We ran LAK on r2SCAN geometries on an O atom (bonded to 1 In and 2 Ga; 2.82 Å from the defect) at an O vacancy holding one H (charge +1; as H on metal; the missing O was bonded to 2 In, 1 Ga and 1 Zn; nearest metals Ga at 1.8 Å, Zn at 2.2 Å, In at 2.6 Å, In at 2.8 Å and Ga at 3.3 Å) in non-crystalline InGaZnO₄ formed by cooling at 270 kelvin per picosecond (remark: such values missed their lab check; a learned potential made the glass; the sign means little, as η is near 1) and found that its electric quadrupole coupling constant C_Q of the O-17 nucleus is -4.82 MHz.